DFT results

InMe3 adsorbed on amorphous HfO2 with 6.7 OH per nm² (adsorbed as the whole molecule, 0.84 per square nanometre) was studied in r²SCAN+rVV10 (remark: one small patch, and a learned potential made the glass), where its deformation energy of the surface equals 0.16 eV, its deformation energy of the adsorbate equals 0.23 eV, its interaction energy of the deformed adsorbate and surface equals -1.61 eV and its nonlocal dispersion term of the adsorption energy equals -0.47 eV.

The etch step (*Si)(*SiH)2SiH + HF(g) → (*Si)(*SiH)SiHF + *SiH2 (HF breaking the Si-Si chain bond) on Si(110) with a monolayer of H (one on each outermost Si atom) (1.25 nm² surface cell) was studied in RPBE//r²SCAN+rVV10 (remark: r2SCAN+rVV10 missed its lab check on barriers), where its activation barrier (from the adsorbed state) equals 1.97 eV, its transition-state energy (relative to the separated reactants) equals 1.97 eV and its reverse barrier equals 1.66 eV.

Within scalar-relativistic ωB97M-V, a neutral O atom interacting with a neutral Kr atom in vacuum (lowest-energy spin-unrestricted solution found) (remark: unlike r2SCAN's) is found to have a net number of unpaired spins (0.5 Å apart) of 0.00.

The reaction Ru(PhEt)(Et-chd) → Ru(PhEt)* + Et-chd (Ru(PhEt)(Et-chd) = (1-ethyl-1,4-cyclohexadiene)(ethylbenzene)ruthenium) at a full inhibitor layer of acetic acid (bound by AcOH + NH2* → C2H3O2* + NH3; 4.3 per nm²), less one molecule per cell, on amorphous Si3N4 with 4.3 NH2 and 4.3 NH per nm² (1.16 nm² cell) was studied in rev-vdW-DF2//r²SCAN+rVV10 (remark: not checked against measurements; crowded by its periodic images; from a constrained structure, not a true saddle; its edge-sharing tetrahedra may be unusually reactive; one patch of a glass that a learned potential made; the slab has a lower form), where its activation barrier (from the adsorbed state) equals 2.02 eV.

The etch step *InF4 + *O + HF(g) + HF(g) → *InF4-F + *O-H + HF(g) (HF splitting its H-F bond over InF4 and O, with a second HF as the proton's relay) on In$_{2}$O$_{3}$(111) (bixbyite, Ia-3, fluorinated surface, 10.1 F/nm²) (1.78 nm² surface cell) was studied in r²SCAN+rVV10 (remark: other bonds change too; the surface has many forms, and lower ones may exist), where its zero-point correction to the co-adsorption energy of both molecules before reaction equals 0.09 eV.

The reaction H* + H* → H2(g) (recombinative desorption) at two top atoms that surface each other across a trough (Ga-H and N-H) on otherwise uncovered (10$\bar{1}$0) surface of GaN (1.32 nm² surface cell) was studied in r²SCAN+rVV10, where its Bader charge of the reacting Ga atom at the transition state equals 1.59 e and its Bader charge of the reacting N atom at the transition state equals -1.55 e.

Within HSE06 on r²SCAN+rVV10 geometries, Ti-substituted Pca2₁ ZrO$_{2}$, 9.38% of cation sites (mechanically free, single SQS configuration Zr$_{29}$Ti$_{3}$O$_{64}$, uniform polarization flip, spacer layers turn polar and polar layers turn into spacers) (remark: the band's highest image may be no saddle; another path to the same state is lower) is found to have a calculated band gap (at the transition state) of 5.23 eV.

Within r2SCAN meta-GGA, an O atom (bonded to 2 In and 1 Ga; 3.29 Å from the defect) at an O vacancy holding one H (charge -1; as H on metal; the missing O was bonded to 3 In and 1 Ga; nearest metals In at 1.8 Å, In at 2.4 Å, Ga at 2.6 Å, In at 3.5 Å and In at 3.6 Å) in amorphous mixed oxide of indium, gallium and zinc in the atomic proportions 2:1:1 (remark: not checked against measurements; a learned potential made the glass; it may ionize in a larger cell; metals trap two of the electrons, and in HSE06 such forms are almost never as stable as charge +1; includes a lasting rearrangement of the glass; without the cell's charged background, about 0.2 eV higher per unit of positive charge; with the core hole its sign may differ) is found to have an initial-state O 1s binding-energy shift (relative to its element's mean in the defect-free film) of -0.45 eV and an initial-state O 1s binding-energy shift (relative to the same atom without the defect) of -0.29 eV.

Within rev-vdW-DF2, CHCO* on Mo(111) is found to have a shortest bond from adsorbate C to surface Mo of 2.23 Å, a shortest bond from adsorbate O to surface Mo of 2.02 Å, a C-H bond length within the adsorbate of 1.13 Å, a C-C bond length within the adsorbate of 1.48 Å and a C-O bond length within the adsorbate of 1.36 Å.

Within transition-state theory on r²SCAN+rVV10, the reaction [C4H7O]* + Ru(EtCp)(dmpd) → dmpd* + [C4H7O]Ru(EtCp)* (Ru(EtCp)(dmpd) = (2,4-dimethylpentadienyl)(ethylcyclopentadienyl)ruthenium) at a full inhibitor layer of butanal (bound by butanal → C4H7O* + ½ H2; 5.6 per nm²) on bare TiN(100) (1.78 nm² cell, gas at 10 Pa) (remark: not checked against measurements; from a constrained structure, not a true saddle; with estimated vibrations) is found to have a Arrhenius activation energy of the reaction from the adsorbed state (250 °C) of 6.13 eV, a log10 of the prefactor of the reaction from the adsorbed state in s⁻¹ (250 °C) of 13.6, a log10 of the rate constant of the reaction from the adsorbed state in s⁻¹ (250 °C) of -45.5 and a log10 of the reaction probability per collision (250 °C) of -60.0.

the reaction Ru(Me-amd)* + H* → Ru* + HMe-amd* on Ru(0001) (HMe-amd: N,N'-dimethylacetamidine, Me-amd: N,N'-dimethylacetamidinate) was studied in optB88-vdW//rev-vdW-DF2 (remark: this method puts whole depositions too far uphill), where its reaction energy (each species adsorbed separately) equals 0.15 eV.

Within r2SCAN meta-GGA, Si_C at the ESF on the (111) plane in cubic SiC (F$\bar{4}$3m) (defect charge of 0) (remark: not checked against measurements) is found to have a segregation energy (on the site nearest the fault plane, negative if bound) of -0.032 eV and a change in the fault energy per 1% of sites (estimated for a dilute random solution) of 2.2 mJ/m².

Within transition-state theory on HSE06-D3(BJ)//r²SCAN+rVV10, the reaction NH3(g) + H* → NH2* + H2(g) (exchange with a surface group; the molecule's H atom bonds to the surface group's H atom, and the rest of the molecule stays on the surface) at a surface Al atom on H-terminated AlN(0001) (0.75 ML H coverage, 1.00 nm² surface cell) (remark: not checked against measurements) is found to have a log10 of the rate constant of crossing the barrier in s⁻¹ (from the adsorbed state, 1100 °C) of 8.0, a log10 of the rate constant of crossing the barrier in s⁻¹ (from the adsorbed state, 1350 °C) of 8.8 and a log10 of the rate constant of crossing the barrier in s⁻¹ (from the adsorbed state, 1600 °C) of 9.5.

layered hexagonal AlN (layers constrained to be planar) with 33.3% of all cations replaced by Sc, exclusively in alternate basal planes (Al$_{32}$Sc$_{16}$N$_{48}$ periodic cell, no epitaxial constraint, relaxed lattice) was studied in r²SCAN+rVV10, where its mean Bader charge of Sc equals 1.89 e, its mean Bader charge of Al equals 2.50 e and its mean Bader charge of N equals -2.30 e.

The Mo$_{\mathrm{i}}$ defect in trigonal LiNbO$_{3}$ (each chemical potential set to the energy per atom of the pure element) was studied in HSE06 hybrid DFT (remark: a lower state may be missing; a hybrid suits this metal reservoir poorly; not checked against measurements), where its formation energy with Fermi level at valence band top (charge +2) equals -5.30 eV and its formation energy with Fermi level at valence band top (charge 0) equals 3.14 eV.

Within B2GP-PLYP-D3(BJ)//ωB97X-D3(BJ), the dissociative (e,2e) ionization of gas-phase Co(CO)$_{3}$(NO) to NO⁺ and neutral Co(CO)$_{3}$ (remark: not checked against measurements; spin-contaminated) is found to have a thermochemical threshold energy at 0 K of 11.19 eV.